Calculated properties

freestanding (101)-oriented HfO2 thin film 8 cation layers thick, cut from the ferroelectric orthorhombic Pca2_1 phase, polar axis c, with 1 HCl taken up on each face per 36 Å² cell / r²SCAN+rVV10 (remark: not checked against measurements; it may have no barrier to the lower form; only metastable) / eff. coordination no., cation layer 7 from the positive-polarization side: 6.2 / eff. coordination no., cation layer 8 from the positive-polarization side: 5.5
sublimation Rh2(C11H19N2)4(s) → Rh2(C11H19N2)4(g) (C11H19N2 has SMILES CC(C)(C)c1cc(C(C)(C)C)[n-]n1), molecular crystal, space group C2/c, 2 formula units per primitive cell / rev-vdW-DF2 (remark: this method missed its lab check on differences between like compounds; this functional's sublimation energies depend on the pseudopotentials) / electronic sublimation energy (no vibrational corrections): 183.1 kJ mol⁻¹ / heat of sublimation at 298 K: 180.6 kJ mol⁻¹ / energy cost of breaking up the lattice into free molecules without geometry relaxation: 188.3 kJ mol⁻¹ / negative of the monomer deformation energy in the crystal (−E_def): -5.1 kJ mol⁻¹
amorphous SiO2 bearing 4.1 OH groups per square nanometer, Si atom (in a molecule with no bond to the surface; bonded to O and 3 C) of intact adsorbed SiMe3(OMe), coverage 0.69 per nm² / r²SCAN ΔSCF on r²SCAN+rVV10 geometries (remark: not checked against measurements; one small patch, and a learned potential made the glass; the surface is metastable, as it has a lower form) / core-level Si 2p3/2 binding-energy shift (relative to Si bonded to O and 3 C in gaseous SiMe3(OMe)): -0.20 eV / initial-state part of the Si 2p3/2 shift (relative to Si bonded to O and 3 C in gaseous SiMe3(OMe)): 0.50 eV / final-state (screening) part of the Si 2p3/2 shift (relative to Si bonded to O and 3 C in gaseous SiMe3(OMe)): -0.70 eV
a-InGaZnO4 (cooling rate 270 K/ps), In atom (neighbours O at 2.10, 2.12, 2.14 and 2.14 Å; nearest metal In at 3.13 Å; 2.18 Å from the defect) with the most spin in its sphere at an O vacancy (charge +1; the missing O was bonded to 2 In, 1 Ga and 1 Zn; nearest metals Ga at 1.9 Å, Zn at 2.0 Å, In at 2.2 Å, In at 2.3 Å and Ga at 3.7 Å) / r2SCAN (remark: not checked against measurements; a learned potential made the glass; it may ionize in a larger cell; this method's Ga and In couplings were 30 to 70% too small in two measured radicals; the isotropic part lacks core polarization; this form is never the stable one in HSE06) / ¹¹⁵In isotropic hyperfine coupling constant: 1457 MHz / ¹¹⁵In A-tensor principal value (smallest by absolute value): 1434 MHz / A_mid(¹¹⁵In) (hyperfine principal value of intermediate magnitude): 1435 MHz / principal hyperfine parameter Aii of ¹¹⁵In (largest in magnitude): 1501 MHz
gas-phase dissociative ionization e⁻ + AlMeI2 → AlMeI⁺ + I + 2 e⁻ / r²SCAN-D4//ωB97X-D3(BJ) (remark: not checked against measurements) / thermodynamic threshold energy at 0 K: 10.27 eV
α-Al2O3 in R-3c, F on O's site next to F on O's site, charge -2, atom: F with 3 Al at 1.77 to 2.31 Å, 1 F at 2.13 Å and 3 O at 2.18 to 2.27 Å, part of the defect / r²SCAN ΔSCF (remark: such values missed their lab check, which had only other elements) / F 1s BE shift referenced to the fluorine-on-oxygen defect with charge +1: -4.59 eV / initial-state F 1s binding-energy shift with respect to the F_O defect with charge +1: -4.60 eV / final-state screening term in ΔEB(F 1s) relative to F_O(q = +1): 0.01 eV
amorphous TiO2 surface bearing 4.1 OH groups per nm², reaction [C6H6N]* + MoCl5 → Cl* + [C6H6N]MoCl4 at a full inhibitor layer of aniline (bound by aniline + OH* → C6H6N* + H2O; 2.7 per nm²), 1.46 nm² cell, gas at 10 Pa / transition-state theory on rev-vdW-DF2//r²SCAN+rVV10 (remark: not checked against measurements; from a constrained structure, not a true saddle; one patch of a glass that a learned potential made; the products lie above the transition state; with estimated vibrations) / log10 of the reaction probability per surface collision at 400 °C: 0.0
Ru(0001)-(2×2) with 0.25 ML of O in hcp sites, Si atom (in SiH; bonded to H, and to O and 2 Ru of the surface) of reacted SiH3 (split into SiH2 (on O and Ru) and H (on Ru)), coverage 0.99 per nm² / PBEsol ΔSCF on r²SCAN+rVV10 geometries (remark: not checked against measurements; other products may be lower) / ΔEB(Si 2p3/2) relative to Si bound to 4 H in SiH4(g), with the adsorbate-free work function φ added to the Fermi-referenced EB: -2.02 eV
F adsorbed on clean Ge(100)-p(2×2) with tilted dimers, 9.4 atoms/nm², removal of one surface atom as GeF(g), 1.28 nm² cell / rev-vdW-DF2//r²SCAN+rVV10 (remark: not checked against measurements; a rebuilt layer, which a real surface needn't reach; an upper bound) / lowest removal energy found among the sites, with any ligands supplied by the surface: 3.10 eV
Si(100)-(2×1), with one F on each dimer atom, surface Si atom (bonded to 3 Si, and to Cl of the adsorbate; 1.5 Å below the adsorbate-free surface's top heavy atom) beside reacted AlCl3 (split into AlCl2F (with F from the slab, on F) and Cl (on Si)), coverage 0.85 per nm² / PBEsol ΔSCF on r²SCAN+rVV10 geometries (remark: its lab check passed, but had no case like this; other products may be lower) / Si 2p3/2 XPS binding energy referred to the vacuum level of the surface before adsorption and calibrated to a single measured peak: 106.45 eV / Si 2p3/2 binding energy shift relative to the substrate peak: 0.82 eV
vapor-phase GaF3(C2H4) splitting into neutral GaF3 and C2H4 fragments / CCSD(T)//ωB97X-D3(BJ) (remark: not checked against measurements) / bond dissociation energy (BDE) at 0 K: 0.68 eV
transition state for conversion of SiH(CH3)3 and N2H4 into Si(CH3)3(NHNH2) and H2 by homogeneous vapor-phase protonolysis, singlet path / ωB97X-D3(BJ) / forming H-H bond distance: 1.24 Å / Mayer BO (H-H, forming): 0.39